Simulation summary

Cu₄IrNb in F-43m, neutral copper antisite on the iridium site (Cu_Ir), 24 atoms per supercell / HSE06 / density of states within about 0.4 eV of the Fermi energy: 0.308 states/eV per atom
cubic perovskite FeO₃Sr in Pm-3m, germanium substituting for iron (Ge_Fe), 25% Ge-doped / HSE12s / density of states within about 0.4 eV of the Fermi energy: 0.096 states/eV per atom / spin polarization near the Fermi level: 85.24 % / net magnetic moment of the simulation cell (spin only): 12 Bohr magnetons / max. atomic spin moment ms: 3.881 Bohr magnetons
Cu₄FeSe₄ in I-42m / r2SCAN / density of states within about 0.4 eV of the Fermi energy: 0.353 states/eV per atom / spin polarization near the Fermi level: 54.48 % / max. atomic spin moment ms: 3.333 Bohr magnetons
Ge₇Ru₃ in Im-3m, neutral germanium vacancy (V_Ge) (7-fold site), 40 atoms per supercell / SCAN / density of states within about 0.4 eV of the Fermi energy: 0.381 states/eV per atom
Mo₂Nb₃ in I4/mmm, neutral molybdenum vacancy (V_Mo), 25 atoms per supercell / SG4 / density of states within about 0.4 eV of the Fermi energy: 0.855 states/eV per atom
CuMg₄Ni in P4/mcc, lithium substituting for magnesium (Li_Mg), 6.25% Li-doped / PBEsol / density of states within about 0.4 eV of the Fermi energy: 0.420 states/eV per atom
CaCuO₂ in P4/mmm, cadmium substituting for copper (Cd_Cu), 6.25% Cd-doped / PBEsol / density of states within about 0.4 eV of the Fermi energy: 0.168 states/eV per atom
Co₂GeMg₂ in C2/m / PBEsol / density of states within about 0.4 eV of the Fermi energy: 0.646 states/eV per atom / max. atomic spin moment ms: 0.000 Bohr magnetons